DFT results

[r²SCAN] LiLa2VO6 (space group P-1): mean electron mass = 16.00 electron masses
[r2SCAN+rVV10] BaCaSiS4 (space group P21/m): mean electron mass = 0.78 electron masses
[r²SCAN] O₆Pb₂TiZr (space group P4mm, No. 99): mean electron mass = 0.98 electron masses
[r2SCAN+rVV10] C6H20N2S6 (space group P2/c): mean electron mass = 2.40 electron masses
[r²SCAN] K2EuIO6 (space group Fm-3m): mean electron mass = 4.60 electron masses
[r²SCAN] Na₂O₆Sc₂Tc (space group C2/m, No. 12): mean electron mass = 4.60 electron masses
[r²SCAN] Ag₈As₃S₁₆Sb₅ (space group P1, No. 1): mean electron mass = 0.71 electron masses
[r²SCAN] monoclinic Al₃B₄NdO₁₂ (space group C2/c, No. 15): mean electron mass = 2.00 electron masses
[r2SCAN+rVV10] BaSe₃SrZn (space group Pnma, No. 62): mean electron mass = 0.41 electron masses
[r2SCAN+rVV10] Ba2CdS2I2 (space group I4/mmm): mean electron mass = 0.35 electron masses
[r2SCAN+U] Sr2VWO6 (space group Fm-3m): mean electron mass = 0.80 electron masses
[r2SCAN+rVV10] C9H10ClFO2S (space group P-1): mean electron mass = 3.70 electron masses
[r2SCAN+U+rVV10] Cl₆NiPt (space group P3̄1c, No. 163): mean electron mass = 4.60 electron masses
[r2SCAN+rVV10] Cl₆RbRuZn (space group P312, No. 149): mean electron mass = 20.00 electron masses
[r²SCAN] BaHLi₂Sb (space group Cmcm, No. 63): mean electron mass = 0.44 electron masses
[r2SCAN+rVV10] C12H12GdNaO12 (space group C2221): mean electron mass = 3.50 electron masses